{"compound": "gas-phase protolysis Ir(acac)(cod) + N2H4 → Ir(NH2NH)(cod) + Hacac", "system": "Hacac: acetylacetone (enol), acac: acetylacetonate, cod: 1,5-cyclooctadiene", "method": "transition-state theory with Eckart tunneling on r2SCAN-D4//ωB97X-D3(BJ)", "remark": "the same calculation in ωB97M-V missed its lab check on rates", "common logarithm of the high-pressure limiting rate coefficient in cm³ molecule⁻¹ s⁻¹ at 100 °C": -23.6, "common logarithm of the high-pressure limiting rate coefficient in cm³ molecule⁻¹ s⁻¹ at 200 °C": -21.6, "common logarithm of the high-pressure limiting rate coefficient in cm³ molecule⁻¹ s⁻¹ at 300 °C": -20.4, "common logarithm of the high-pressure limiting rate coefficient in cm³ molecule⁻¹ s⁻¹ at 400 °C": -19.5}
{"compound": "SiCl(CH3)3 + Si2H6 → SiHCl(CH3)2 + CH3SiH2SiH3 (gas-phase ligand exchange)", "method": "transition-state theory with Eckart tunneling on CCSD(T)//ωB97X-D3(BJ)", "remark": "not checked against measurements", "common logarithm of the high-pressure limiting rate coefficient in cm³ molecule⁻¹ s⁻¹ at 100 °C": -55.5, "common logarithm of the high-pressure limiting rate coefficient in cm³ molecule⁻¹ s⁻¹ at 200 °C": -46.9, "common logarithm of the high-pressure limiting rate coefficient in cm³ molecule⁻¹ s⁻¹ at 300 °C": -41.3, "common logarithm of the high-pressure limiting rate coefficient in cm³ molecule⁻¹ s⁻¹ at 400 °C": -37.4}
{"compound": "gas-phase protolysis MoH2Cp2 + HCOOH → MoH2(HCOO)Cp + CpH", "method": "transition-state theory with Eckart tunneling on PW6B95-D3(BJ)//ωB97X-D3(BJ)", "remark": "the same calculation in ωB97M-V missed its lab check on rates; needs a change of spin, so may be far slower", "common logarithm of the limiting high-pressure second-order rate constant in cm³/(molecule·s) at 100 °C via the singlet pathway": -33.9, "common logarithm of the limiting high-pressure second-order rate constant in cm³/(molecule·s) at 200 °C via the singlet pathway": -29.8, "common logarithm of the limiting high-pressure second-order rate constant in cm³/(molecule·s) at 300 °C via the singlet pathway": -27.1, "common logarithm of the limiting high-pressure second-order rate constant in cm³/(molecule·s) at 400 °C via the singlet pathway": -25.2}
{"compound": "gas-phase reaction Ru(chd)(CO)2 + Si(OH)(NH2)3 → RuH(OSi(NH2)3)(chd)(CO)2", "system": "second reactant: a molecular model of a silanol on nitride; surface modeled: silicon nitride; chd: 1,3-cyclohexadiene", "method": "transition-state theory with Eckart tunneling on PW6B95-D3(BJ)//ωB97X-D3(BJ)", "remark": "not checked against measurements; part of the path wasn't followed, so the barrier may be higher", "common logarithm of the high-pressure limiting rate coefficient in cm³ molecule⁻¹ s⁻¹ at 100 °C": -28.7, "common logarithm of the high-pressure limiting rate coefficient in cm³ molecule⁻¹ s⁻¹ at 200 °C": -26.2, "common logarithm of the high-pressure limiting rate coefficient in cm³ molecule⁻¹ s⁻¹ at 300 °C": -24.5, "common logarithm of the high-pressure limiting rate coefficient in cm³ molecule⁻¹ s⁻¹ at 400 °C": -23.2}
{"compound": "protolytic elimination of HCl from InCl3 + HCOOH to form In(HCOO)Cl2 in the gas phase", "method": "transition-state theory with Eckart tunneling on CCSD(T)//ωB97X-D3(BJ)", "remark": "the same calculation in ωB97M-V missed its lab check on rates; overstated, as the saddle lies below the reactants; its basis overbinds saddles with such heavy atoms, so the barrier is probably too low", "common logarithm of the high-pressure limiting rate coefficient in cm³ molecule⁻¹ s⁻¹ at 100 °C": -12.6, "common logarithm of the high-pressure limiting rate coefficient in cm³ molecule⁻¹ s⁻¹ at 200 °C": -12.9, "common logarithm of the high-pressure limiting rate coefficient in cm³ molecule⁻¹ s⁻¹ at 300 °C": -13.1, "common logarithm of the high-pressure limiting rate coefficient in cm³ molecule⁻¹ s⁻¹ at 400 °C": -13.1}
{"compound": "the gas-phase reaction HCl + Si(OH)(OSiH3)3 → H2O + SiCl(OSiH3)3", "system": "second reactant: a molecular model of a lone silanol; surface modeled: silica", "method": "transition-state theory with Eckart tunneling on CCSD(T)//ωB97X-D3(BJ)", "remark": "not checked against measurements", "common logarithm of the high-pressure limiting rate coefficient in cm³ molecule⁻¹ s⁻¹ at 100 °C": -28.5, "common logarithm of the high-pressure limiting rate coefficient in cm³ molecule⁻¹ s⁻¹ at 200 °C": -25.5, "common logarithm of the high-pressure limiting rate coefficient in cm³ molecule⁻¹ s⁻¹ at 300 °C": -23.6, "common logarithm of the high-pressure limiting rate coefficient in cm³ molecule⁻¹ s⁻¹ at 400 °C": -22.1}
{"compound": "gas-phase reaction Hf(CH3O)3Cp + C6H5OH → Hf(OC6H5)(CH3O)3 + CpH", "system": "second reactant: a molecular model of a phenolic hydroxyl; surface modeled: an oxidised carbon mask, or a resist", "method": "transition-state theory with Eckart tunneling on ωB97M-V//ωB97X-D3(BJ)", "remark": "not checked against measurements; part of the path wasn't followed, so the barrier may be higher", "common logarithm of the high-pressure limiting rate coefficient in cm³ molecule⁻¹ s⁻¹ at 100 °C": -23.3, "common logarithm of the high-pressure limiting rate coefficient in cm³ molecule⁻¹ s⁻¹ at 200 °C": -21.9, "common logarithm of the high-pressure limiting rate coefficient in cm³ molecule⁻¹ s⁻¹ at 300 °C": -20.9, "common logarithm of the high-pressure limiting rate coefficient in cm³ molecule⁻¹ s⁻¹ at 400 °C": -20.2}
{"compound": "protolytic elimination of HCl from PtCl2(CO)2 + CH3OH to form Pt(CH3O)Cl(CO)2 in the gas phase", "method": "transition-state theory with Eckart tunneling on CCSD(T)//ωB97X-D3(BJ)", "remark": "the same calculation in ωB97M-V missed its lab check on rates; one step's saddle wasn't found in DFT; its basis overbinds saddles with such heavy atoms, so the barrier is probably too low", "common logarithm of the high-pressure limiting rate coefficient in cm³ molecule⁻¹ s⁻¹ at 100 °C": -28.6, "common logarithm of the high-pressure limiting rate coefficient in cm³ molecule⁻¹ s⁻¹ at 200 °C": -25.6, "common logarithm of the high-pressure limiting rate coefficient in cm³ molecule⁻¹ s⁻¹ at 300 °C": -23.6, "common logarithm of the high-pressure limiting rate coefficient in cm³ molecule⁻¹ s⁻¹ at 400 °C": -22.2}
{"compound": "gas-phase silylation SiHCl3 + SiHCl3 → Si2Cl6 + H2", "method": "transition-state theory with Eckart tunneling on PBE0-D3(BJ)//ωB97X-D3(BJ)", "remark": "not checked against measurements", "common logarithm of the high-pressure limiting rate coefficient in cm³ molecule⁻¹ s⁻¹ at 100 °C": -51.5, "common logarithm of the high-pressure limiting rate coefficient in cm³ molecule⁻¹ s⁻¹ at 200 °C": -43.8, "common logarithm of the high-pressure limiting rate coefficient in cm³ molecule⁻¹ s⁻¹ at 300 °C": -38.8, "common logarithm of the high-pressure limiting rate coefficient in cm³ molecule⁻¹ s⁻¹ at 400 °C": -35.2}
{"compound": "ligand-exchange channel of the gas-phase TiF4 + SiH3N(CH3)2 reaction leading to Ti(N(CH3)2)F3 + SiH3F", "method": "transition-state theory with Eckart tunneling on PBE0-D3(BJ)//ωB97X-D3(BJ)", "remark": "not checked against measurements; overstated, as the saddle lies below the reactants", "common logarithm of the high-pressure limiting rate coefficient in cm³ molecule⁻¹ s⁻¹ at 100 °C": -16.4, "common logarithm of the high-pressure limiting rate coefficient in cm³ molecule⁻¹ s⁻¹ at 200 °C": -16.1, "common logarithm of the high-pressure limiting rate coefficient in cm³ molecule⁻¹ s⁻¹ at 300 °C": -15.9, "common logarithm of the high-pressure limiting rate coefficient in cm³ molecule⁻¹ s⁻¹ at 400 °C": -15.8}
{"compound": "the gas-phase reaction Mo(N(CH3)2)4 + SiH3NHSiH3 → Mo(N(SiH3)2)(N(CH3)2)3 + HN(CH3)2", "system": "second reactant: a molecular model of an imide bridge; surface modeled: silicon nitride", "method": "transition-state theory with Eckart tunneling on ωB97M-V//ωB97X-D3(BJ)", "remark": "not checked against measurements", "common logarithm of the high-pressure limiting rate coefficient in cm³ molecule⁻¹ s⁻¹ at 100 °C": -22.3, "common logarithm of the high-pressure limiting rate coefficient in cm³ molecule⁻¹ s⁻¹ at 200 °C": -21.0, "common logarithm of the high-pressure limiting rate coefficient in cm³ molecule⁻¹ s⁻¹ at 300 °C": -20.1, "common logarithm of the high-pressure limiting rate coefficient in cm³ molecule⁻¹ s⁻¹ at 400 °C": -19.4}
{"compound": "reaction Nb(N(CH3)2)5(g) + SiH4(g) → Nb(N(CH3)2)4(SiH3)(g) + HN(CH3)2(g)", "method": "transition-state theory with Eckart tunneling on r2SCAN-D4//ωB97X-D3(BJ)", "remark": "not checked against measurements", "common logarithm of the high-pressure limiting rate coefficient in cm³ molecule⁻¹ s⁻¹ at 100 °C": -29.2, "common logarithm of the high-pressure limiting rate coefficient in cm³ molecule⁻¹ s⁻¹ at 200 °C": -26.0, "common logarithm of the high-pressure limiting rate coefficient in cm³ molecule⁻¹ s⁻¹ at 300 °C": -23.8, "common logarithm of the high-pressure limiting rate coefficient in cm³ molecule⁻¹ s⁻¹ at 400 °C": -22.3}